Computed values

formula; symmetry; case; theory; remark; result
ZrV3C4; R-3m, rhombohedral; -; vdW-DF3-opt1; doubtful: it includes the strain energy of another functional's geometry; E_form -0.6 eV per atom
Rh2PtIn; P4/mmm, tetragonal; -; LDA (VWN); -; density of states N(E) averaged over approximately E_F ± 0.4 eV 0.963 states/eV per atom
TiPtS3Se; Cm, monoclinic; neutral Ti antisite on the Pt site (Ti(Pt)), 36 atoms per supercell, pure elements as reference; vdW-DF2; doubtful: it includes the strain energy of another functional's geometry; defect formation enthalpy ΔH_f -3.1 eV
Nb7Ru6B8; P6/m, hexagonal; Al-on-B substitution (Al(B)) (6-fold site), substituted fraction x = 1/16; HSE; -; density of states N(E) averaged over approximately E_F ± 0.4 eV 0.291 states/eV per atom
CdHgC4N4S4; P1, triclinic; neutral N-site vacancy (V(N)), 28 atoms per supercell; AM05; -; "net spin magnetization integrated over the cell 1 μB; maximum local spin moment 0.235 μB"
Sr2CaAu; Pnma; (110) surface, 9.4 Å film; N12-SX; -; calculated VBM–CBM gap 0.0 eV
In4P3As; Pm, monoclinic; neutral P-site vacancy (V(P)) (site 1 of 6), 32 atoms per supercell; BEEF-vdW; -; calculated highest occupied to lowest unoccupied eigenvalue gap 0.000 eV
TaIr; I41/amd; (100) surface, 9.7 Å film; GGA-PBEsol; -; calculated VBM–CBM gap 0.0 eV
(100)-oriented ScHfTi2Sb2 surface; I4mm, tetragonal; thickness t = 7.9 Å; r²SCAN; -; "mean nearest-neighbor separation 2.837 Å; slab thickness between the outermost nuclei 6.633 Å; shortest interatomic distance 2.738 Å"
Ga2AlInP3As; Cm, monoclinic; -; HSE; -; "mean Al–neighbor distance (4 nearest neighbors) 2.401 Å; mean In–neighbor distance (4 nearest neighbors) 2.532 Å"
Ni6CuAl5; Immm, orthorhombic; Fe-on-Ni substitution (Fe(Ni)) (next to 6 Al, 2 Cu and 6 Ni), with 8.33% iron; HISS; -; "density of states N(E) averaged over approximately E_F ± 0.4 eV 0.238 states/eV per atom; degree of spin polarisation around E_F -4.61 %; net spin magnetization integrated over the cell 5.132 μB; maximum local spin moment 2.618 μB"
YPd5Al2; Fmmm; Sn substituting for Al, 1 in 8; r²SCAN; -; ΔE_sub 1.5 eV
(101)-oriented Sc3NiZn2 surface; P4/mmm, tetragonal; thickness t = 12.3 Å; MACE-MPA-0 (machine-learned potential); -; surface energy γ 1.4 J/m²
BaRhCu2; R-3m; (11-20) surface, 4.3 Å film; GGA-PBEsol; -; surface energy γ 1.2 J/m²
Be3Cd12As2Se13; I-4, tetragonal; well-separated dopants; DFT-LDA; doubtful: it includes the strain energy of another functional's geometry; pairwise interaction energy ΔE_int (positive = repulsive) -0.168 eV
RuCoNiAl; I-4m2, tetragonal; -; GGA-PBEsol; without LO-TO splitting; highest Γ-point phonon frequency 357 1/cm